Simulation summary

With DFT (r2SCAN), we obtain for a (111)-oriented surface of FeMn2Si in F-43m (outermost layer Mn, subsurface Fe) a work function of 3.7 eV.